First-principles data

Calculations on CrPt6Zn (space group P4/mmm) with DFT (r2SCAN) yield a density of 18.1 g/cc.
With r2SCAN+U, we obtain for Cu2CoF9 (space group C2/m) a density of 3.75 g/cc.
Calculations on Bi2Mg2Rh (space group I41/amd) with r2SCAN+rVV10 yield a density of 7.81 g/cc.
Calculations on InNbTe2 (space group P-6m2) with r2SCAN+rVV10 yield a density of 6.74 g/cc.
With DFT (r2SCAN), we obtain for Co2CrMn (space group P4/mmm) (remark: elastically unstable) a density of 7.81 g/cc.
When Cu (fc cubic, Fm-3m) is measured, the density is 8.96 g/cm³ (293 K). Calculations on Cu (space group Im-3m) with DFT (r2SCAN) (remark: elastically unstable) yield a density of 9.19 g/cc.
In the lab, ISSb (Pnma) shows a density of 5.33 g/cm³ (308 K, X-ray). With r2SCAN+rVV10, we obtain for ISSb (space group Pnma) (remark: elastically unstable) a density of 4.75 g/cc.
Calculations on AuCo6La12 (space group Im-3) with DFT (r2SCAN) yield a density of 7.15 g/cc.